Computed values

Task: estimate the CCSD(T)//ωB97X-D3(BJ) result for dissociative electron attachment to gas-phase Ag(CO) giving Ag⁻ + CO (remark: not checked against measurements).
Answer: thermochemical threshold at 0 K -1.26 eV

Task: estimate the PBE0-D3(BJ)//ωB97X-D3(BJ) result for the gas-phase dissociative electron attachment e⁻ + Hdmamp → (CH3)2NCHC(CH3)2OH⁻ + H (parent molecule: 1-dimethylamino-2-methyl-2-propanol) (remark: not checked against measurements).
Answer: thermochemical threshold at 0 K 3.70 eV

Task: estimate the ωB97M-V//ωB97X-D3(BJ) result for ion-pair production in the gas phase (e + SOBr2 → SBr2⁺ + O⁻ + e) (remark: not checked against measurements).
Answer: thermochemical threshold at 0 K 11.82 eV

Task: estimate the PBE0-D3(BJ)//ωB97X-D3(BJ) result for the gas-phase dissociative ionization e⁻ + ZnCl(NH2) → ZnCl + NH2⁺ + 2 e⁻ (remark: not checked against measurements).
Answer: thermochemical threshold at 0 K 14.46 eV

Task: estimate the PBE0-D3(BJ)//ωB97X-D3(BJ) result for the gas-phase dissociative electron attachment e⁻ + AlMe(nBu) → AlMe + nBu⁻ (remark: not checked against measurements).
Answer: thermochemical threshold at 0 K 1.94 eV

Task: estimate the PBE0-D3(BJ)//ωB97X-D3(BJ) result for the gas-phase dissociative electron attachment e⁻ + AlCpCl2 → AlCpCl⁻ (rearranged) + Cl (remark: not checked against measurements).
Answer: thermochemical threshold at 0 K 3.03 eV

Task: estimate the CCSD(T)//ωB97X-D3(BJ) result for the gas-phase dissociative electron attachment e⁻ + BiI3 → BiI2 + I⁻ (remark: not checked against measurements).
Answer: thermochemical threshold at 0 K -1.12 eV

Task: estimate the PBE0-D3(BJ)//ωB97X-D3(BJ) result for the gas-phase dissociative electron attachment e⁻ + TaF4(OtBu) → TaF3(OtBu) + F⁻ (remark: not checked against measurements).
Answer: thermochemical threshold at 0 K 2.73 eV

Task: estimate the ωB97M-V//ωB97X-D3(BJ) result for the gas-phase dissociative ionization e⁻ + Hf(NH2)(NMe2) → Hf(NH2)⁺ + NMe2 + 2 e⁻ (remark: not checked against measurements; spin-contaminated).
Answer: thermochemical threshold at 0 K 10.13 eV

Task: estimate the ωB97M-V//ωB97X-D3(BJ) result for the gas-phase dissociative electron attachment e⁻ + Te(iPr)F → Te(iPr) + F⁻ (remark: not checked against measurements; a structure keeps a stray imaginary mode).
Answer: thermochemical threshold at 0 K 0.24 eV

Task: estimate the B2GP-PLYP-D3(BJ)//ωB97X-D3(BJ) result for the gas-phase dissociative ionization e⁻ + Ir(Me-amd)(C2H4) → Ir(Me-amd)⁺ + C2H4 + 2 e⁻ (Me-amd: N,N'-dimethylacetamidinato) (remark: not checked against measurements).
Answer: thermochemical threshold at 0 K 8.75 eV

Task: estimate the r²SCAN-D4//ωB97X-D3(BJ) result for electron-attachment-induced H2O loss from gas-phase BF3(OH2) giving BF3⁻ (remark: not checked against measurements).
Answer: thermochemical threshold at 0 K 0.74 eV

Task: estimate the B2GP-PLYP-D3(BJ)//ωB97X-D3(BJ) result for the dissociative (e,2e) reaction of gas-phase FeF3 leading to neutral FeF2 and the F⁺ ion (remark: not checked against measurements).
Answer: thermochemical threshold at 0 K 20.73 eV

Q: What does PBE0-D3(BJ)//ωB97X-D3(BJ) give for ion-pair production in the gas phase (e + InF(NH2)2 → In(NH2)2⁺ + F⁻ + e) (remark: not checked against measurements)?
A: The thermochemical threshold at 0 K is 8.16 eV.

Q: What does B2GP-PLYP-D3(BJ)//ωB97X-D3(BJ) give for the gas-phase dissociative electron attachment e⁻ + Ta(OEt)2 → Ta(OEt) + OEt⁻ (remark: not checked against measurements; a ground state's spin is unsure; spin-contaminated)?
A: The thermochemical threshold at 0 K is 4.03 eV.

Q: What does ωB97M-V//ωB97X-D3(BJ) give for the gas-phase dissociative ionization e⁻ + NHSiMe3 → (CH3)2SiNH + CH3⁺ + 2 e⁻ (parent molecule: trimethylsilylaminyl radical) (remark: not checked against measurements)?
A: The thermochemical threshold at 0 K is 11.55 eV.